Simulation summary

At the LAK level, monoclinic indium tantalate shows a calculated minimum direct band gap of 4.681 eV.

According to PBE+D3, MgZnO2 [R-3m] (+2.4% uniaxial strain along [0001]) has a cell volume per atom of 10 Å³/atom.

At the MACE-MPA-0 (machine-learned potential) level, Al4Cu3Ti7 [P4mm] (biaxially strained by -3% in the (001) plane) shows a cell volume per atom of 15 Å³/atom.

According to SevenNet-l3i5 (machine-learned potential), ReNbB [Fmmm] has a B0 of 315 GPa.

According to GFN1-xTB (tight binding), GeSi2N4 [Pm] (+3% biaxial strain in the (001) plane, other dimensions held) has a conduction-band effective mass of 0.74 m_e.

According to TPSS, hcp zinc (+2% axial strain in the [0001] direction) has an average DOS within approximately ±0.2 eV of the Fermi level of 0.195 states/eV per atom.

At the DFT (PBEsol) level, ordered Sn0.5Si0.5O2 [I-4] (biaxially strained by +0.5% in the (110) plane) (remark: without LO-TO splitting) shows a highest optical phonon frequency at Γ of 939 1/cm.

At the HSE06@PBE level, SnSr2S4 [Ama2] (+2% axial strain in the [100] direction) shows a calculated energy gap of 3.5 eV.

At the DFT (PBE) level, TaSi4CGe4 [R3m] shows a cell volume per atom of 20 Å³/atom.

At the DFT (PBE) level, Cu2TlBr3 [Cmcm] (remark: doubtful) shows a conduction-band effective mass of 0.30 m_e.

At the LAK level, GaC [P6_3/mmc] shows a cell volume per atom of 13 Å³/atom.

At the GFN1-xTB (tight binding) level, SnC2Si9 [P3] shows a calculated minimum direct band gap of 0.849 eV.

According to DFT (PBE), a sheet of Sb2TaNbS8 (+0.5% biaxial strain in its plane) (remark: without LO-TO splitting) has a highest optical phonon frequency at Γ of 335 1/cm.

At the DFT-LDA level, CuAu-I ordered InGaAs2 [P-4m2] (at 6 GPa) shows a calculated energy gap of 0.3 eV. Measurements on Ga0.5In0.5As (alloy, F-43m) at ambient pressure find a band gap of 0.75 eV.

At the rigid-ion Morse (force field) level, ordered Sn0.5Ge0.5O2 [Cmmm] (+2% biaxial strain in (001), no Poisson relaxation) shows an E(ε) − E(0) of 14.29 meV atom⁻¹ and a mean in-plane stress σ∥ (positive = tensile) of 10.19 GPa.

According to DFT (PBEsol), AuSbS2 [R-3m] has a density of 8.013 g/cm3, a mean distance to the closest neighbouring atom of 2.685 Å, a unit-cell parameter a of 3.926 Å, a c lattice constant of 17.83 Å and a mean distance between the gold site and the 6 closest atoms of 2.659 Å.

At the DFT (PBEsol) level, ordered AlP0.2As0.8 [R3m] shows a transverse elastic wave velocity in the polycrystal of 3.431 km/s and a θD from elastic constants of 403.2 K.

According to SevenNet-0 (machine-learned potential), HfZrO4 [P-4m2] has a cell volume per atom of 11 Å³/atom.

At the DFT (PBEsol) level, a two-dimensional crystal of Sn3CdO4 (+1% in-plane uniaxial strain perpendicular to the shortest lattice vector) (remark: doubtful) shows a CBM depth below vacuum of 2.7 eV.

At the GFN1-xTB (tight binding) level, NbSi7C8 [P3m1] (+1.5% biaxial strain in the (0001) plane) shows an average DOS within approximately ±0.4 eV of the Fermi level of 0.199 states/eV per atom.

At the DFT (PBEsol) level, W3Nb [Ama2] shows an average DOS within approximately ±0.2 eV of the Fermi level of 0.637 states/eV per atom.

According to DFT (PBEsol), SnIn3Au2 [R3m] has a cell volume per atom of 24 Å³/atom.

At the DFT (PBE) level, Mn6PbCSn3 [P6_3/mmc] shows a magnetic moment per atom of 1.1 μB per atom.

According to DFT (PBEsol), Sn2ZrBa3O9 [P4/mmm] has a hole eff. mass (directional harmonic avg.) of 1.520 m_e.